According to r²SCAN, MgCdHgSe$_{3}$ in Cm (remark: without LO-TO splitting) has an ω$_{max}$(Γ) of 278 cm⁻¹.